First-principles data

CsMg₂Pb₂As₃ [#47]; rSCAN (remark: doubtful: it includes the strain energy of another functional's geometry); formation energy from the elements: -0.36 eV/atom
CsNa2P [Pmmn]; SCAN+rVV10; formation energy from the elements: -0.42 eV/atom